Zn on Ga's site next to interstitial Ga in beta-Ga2O3 [C2/m] (charge +2, on the Ga site with 4 O at 1.84 to 1.87 Å, atom: Ga with 4 O at 1.81 to 1.94 Å, part of the defect) was studied in DFT (r2SCAN), where its net Bader charge on Ga in the ground state equals 1.89 e.
Within LAK on r2SCAN geometries, an O atom (bonded to 1 In and 2 Ga; 3.89 Å from the defect) at interstitial H (charge -1; as a hydroxyl; nearest metals Ga at 2.5 Å, Ga at 2.6 Å, In at 2.8 Å, In at 3.0 Å and In at 3.1 Å) in a-In-Ga-O (cation ratio In:Ga = 1:2) (remark: such values missed their lab check; a learned potential made the glass; metals trap two of the electrons, and in HSE06 such forms are almost never as stable as charge +1; includes a lasting rearrangement of the glass) is found to have an oxygen-17 quadrupolar coupling C_Q of 4.23 MHz.
Al(N(CH3)2)2Cp on the Al-terminated Ni2Al3(10-11) surface was studied in RPBE//rev-vdW-DF2 (remark: the same calculation in rev-vdW-DF2 missed its lab check on binding energies; an adsorbate's ring lies on the surface, and has nearly left its metal), where its adsorption Gibbs free energy ΔG_ads(T, p) at T = 200 °C and p = 10 Pa, harmonic approximation equals 0.48 eV, its adsorption Gibbs free energy ΔG_ads(T, p) at T = 300 °C and p = 10 Pa, harmonic approximation equals 0.85 eV and its adsorption Gibbs free energy ΔG_ads(T, p) at T = 400 °C and p = 10 Pa, harmonic approximation equals 1.22 eV.
A freestanding 1.03-nm-diameter nanowire oriented along the [2-1-10] direction of titanium [P6_3/mmc, no. 194] (14 atoms in one repeat length) was studied in RPBE on rescaled r2SCAN geometries (remark: a lower magnetic state may have been missed), where its electronic density of states at the Fermi energy, N(E_F) equals 1.25 states/(eV atom).
Within r2SCAN with HSE06 band edges, Au on the Be site in wurtzite beryllia (remark: spin-orbit coupling matters here, and is left out; less sure for a partly filled d or f shell; the host's gap may be too narrow; this method missed its lab check) is found to have a (+1/0) defect level above the top of the valence band of 2.70 eV, a (+1/0) defect level below the bottom of the conduction band of 6.87 eV, a (0/-1) defect level above the top of the valence band of 3.61 eV and a (0/-1) defect level below the bottom of the conduction band of 5.95 eV.
Within r2SCAN+rVV10 on r2SCAN geometries, cleavage along the (0001) plane of tantalum mononitride [P-62m, no. 189] (ε modification, separation through one atomic layer whose atoms go partly to each side, leaving N outermost on one surface and both Ta and N on the other) (remark: not checked against measurements; r2SCAN probably overstates the clean faces' magnetism) is found to have a relaxed cleavage energy (sum over both faces, 1×1 cell) of 7.41 J/m2.
Within hybrid DFT (HSE06), Ge on Y's site next to interstitial O in cubic Y2O3 [Ia-3] (charge 0, spin 1/2, on the Y site with 6 O at a mean 2.28 Å, about C1 symmetry, nucleus: Y with 7 O at 2.18 to 2.61 Å, 2.18 Å from the atom with the most spin) (remark: this charge is never the stable one; the isotropic part lacks core polarization) is found to have an isotropic part of the ⁸⁹Y hyperfine tensor of 2.89 MHz and an axial component b of the ⁸⁹Y hyperfine tensor (where A∥ = a + 2b) of -0.46 MHz.
Within HSE06 ΔSCF on r2SCAN+rVV10 geometries, a surface Hf atom (bonded to 6 O, and to F of the adsorbate; 1.1 Å below the adsorbate-free surface's top heavy atom; one of 3 alike) beside reacted TaF5 (split into F4Ta (on Hf and O) and F (on Hf)) on clean monoclinic HfO2(-111) slab (at a coverage of 0.76/nm²) (remark: its lab check passed, but had no case like this; its calibration, in a metal, may not carry over; other products may be lower; less sure for a transition metal in a compound) is found to have a Hf 4f7/2 core-level binding energy (CLBE, from the surface's pre-adsorption vacuum level, aligned to one measured peak) of 21.62 eV.
Within r2SCAN+rVV10, the band of the symmetric C-H stretch of CH3 bonded to N (mixed with the symmetric C-H stretch of CH2 bonded to N and Ru; one mode per cell) at the reacting site after the step NMe2* → MeN=CH2* + H* (earlier: NMe2 is adsorbed alone) on pristine Ru(0001) (in-plane cell area of 1.0 nm²) (remark: such values missed their lab check in r2SCAN+rVV10; the product may have lower forms) is found to have a harmonic wavenumber of 2933 cm^-1, an anharmonic frequency (Morse estimate) of 2798 cm^-1 and a harmonic frequency with H replaced by D of 2106 cm^-1.
an unsupported 12-cation-layer (011) slab cleaved from ferroelectric o-ZrO2 (Pca21) (polar c axis, bare surfaces) was studied in r2SCAN on r2SCAN+rVV10 geometries (remark: not checked against measurements; it may have no barrier to the lower form; only metastable), where its vacuum level offset ΔE_vac (positive polar face minus negative polar face) equals -2.30 eV.
Within HSE06 on r2SCAN geometries, a Zn atom (bonded to 4 O; 3.15 Å from the defect) at an O vacancy (charge +2; the missing O was bonded to 4 In; nearest metals In at 2.3 Å, In at 2.5 Å, In at 2.7 Å, In at 2.8 Å and Zn at 3.1 Å) in amorphous In-Zn oxide (In:Zn = 1:1) (remark: such values missed their lab check; a learned potential made the glass; includes a lasting rearrangement of the glass) is found to have a ⁶⁷Zn C_Q of 25.7 MHz.
The reaction HF(g) → HF(surface, split or whole) on Si(100)-(2×1), with one H on each dimer atom, after adsorbing 3.4 HF per nm² (1.18 nm² cell) was studied in HSE06//r2SCAN+rVV10 (remark: r2SCAN+rVV10 missed its lab check on metals; a rebuilt layer, which a real surface needn't reach), where its mean reaction energy between 2.5 nm⁻² and this coverage equals -0.96 eV.
Within PBEsol ΔSCF on HSE06 geometries, a Si atom (bonded to 3 Si at 2.35 to 2.39 Å; 2.1 Å from the defect's centre; 0.7 Å into the Si0.5Ge0.5 from the interface) at a Si vacancy (charge -1; spin moment 1 μB; 2.1 Å into the Si0.5Ge0.5 from the interface) in a stack of coherently strained Si0.5Ge0.5 on (001) silicon (remark: atoms' shifts narrowly missed their lab check; one small model of the interface; the mean of any spin-split line; includes a move of the unpaired electrons, which photoemission may not show; the frozen core made Si's shifts 12% too large in test molecules) is found to have a Si 2p XPS chemical shift relative to the average binding energy inside defect-free Si0.5Ge0.5 of -0.74 eV.
Within DFT (r2SCAN), an In atom (bonded to 6 O; 3.55 Å from the defect) at interstitial H (charge -1; as H on metal; nearest metals In at 1.9 Å, In at 1.9 Å, In at 3.1 Å, In at 3.3 Å and Zn at 3.4 Å) in amorphous In-Zn oxide (In:Zn = 5:1) (remark: not checked against measurements; a learned potential made the glass; usually not the lowest form at this charge; without the cell's charged background, about 0.2 eV higher per unit of positive charge; with the core hole its sign may differ) is found to have an In 1s binding energy shift in the initial-state approximation, relative to the In mean in the pristine film of -0.29 eV and an initial-state In 1s core-level binding energy shift relative to the same atom in the defect-free structure of -0.03 eV.
amorphous Si2N2O with 1.7 NH2, 3.4 OH and 3.4 NH per nm², after adsorbing 5.1 HCl per nm² (surface area of 1.18 nm² per cell) was studied in r2SCAN+rVV10 (remark: a rebuilt layer, which a real surface needn't reach; one patch of a glass that a learned potential made; the starting surface has a lower form), where its mean Bader charge of added H bonded to 1 N equals 0.47 e and its mean H-N bond distance for added H coordinated to 1 N equals 1.037 Å.
Within DFT (r2SCAN), Ru replacing Ni at the coincidence interface of NiAl(110) with O-terminated α-quartz SiO2(0001) (substitution at the most open Ni site, coverage one solute per 1.74 nm², 15 and 8 surface cells matched, relative rotation 30°, SiO2 strained 2.9% and 0.8%) (remark: not checked against measurements; an idealized interface, with no sites tried inside the SiO2; the partner has distorted) is found to have an impurity segregation energy with respect to a substitutional lattice site in bulk NiAl (negative if bound) of 0.20 eV.